First-principles data

When the actinium nickel manganese oxide Ac2NiMnO6 in P4/mmm is calculated with r2SCAN+U, the density is 9.07 g/cm³, the energy above competing phases is 31 meV/atom and the states at Fermi level is 0.08 per eV per atom.

We ran DFT-r2SCAN on the iridium fluoride IrF3 in R-3c and found that its density is 8.56 g/cm³, its energy above competing phases is -52 meV/atom and its cohesive energy is 3.97 eV/atom.

We ran DFT-PBE on Li2PSe3 in P-31m and found that its density is 3.75 g/cm³, its energy above competing phases is -62 meV/atom and its cohesive energy is 3.16 eV/atom.

We ran DFT-PBE on LiAgCrO4 in I-4 and found that its density is 3.67 g/cm³, its energy above competing phases is 11 meV/atom and its cohesive energy is 4.53 eV/atom.

When VTa4As3P2 in P6_3/mmc is calculated with DFT-r2SCAN, the density is 10.67 g/cm³, the energy above competing phases is 15 meV/atom, the cohesive energy is 5.97 eV/atom and the states at Fermi level is 0.16 per eV per atom.

We ran DFT-r2SCAN on the tantalum rhodium silicide TaRhSi in Pnma and found that its density is 11.92 g/cm³, its energy above competing phases is -151 meV/atom, its cohesive energy is 6.91 eV/atom and its states at Fermi level is 0.17 per eV per atom.

We ran DFT-r2SCAN on the potassium platinum germanide K3Pt5Ge in Imma and found that its density is 11.07 g/cm³, its cohesive energy is 4.18 eV/atom and its states at Fermi level is 0.36 per eV per atom.

We ran DFT-PBE on rhombohedral Sb2Te3 and found that its density is 6.04 g/cm³, its energy above competing phases is -34 meV/atom and its cohesive energy is 2.66 eV/atom. When Sb2Te3 (R-3m) is measured, the density is 6.47 g/cm³ (trigonal) and the cohesive energy is 2.53 eV per atom (heats of formation).

When the sodium iron oxide Na4FeO3 in Cc is calculated with DFT-r2SCAN, the density is 2.72 g/cm³, the energy above competing phases is 81 meV/atom and the cohesive energy is 3.59 eV/atom. In experiments on Na4FeO3 (Cc), the density is 2.75 g/cm³ (single crystal).

We ran DFT-r2SCAN on the lithium chromium selenide LiCrSe2 in P6_3/mmc and found that its density is 4.69 g/cm³ and its cohesive energy is 3.59 eV/atom.

When MoMnO4F2 in P1 is calculated with r2SCAN+U, the density is 4.44 g/cm³ and the energy above competing phases is 65 meV/atom.

When Na4Hg3F13 in P-1 is calculated with DFT-r2SCAN, the density is 5.29 g/cm³, the energy above competing phases is 29 meV/atom and the cohesive energy is 2.81 eV/atom.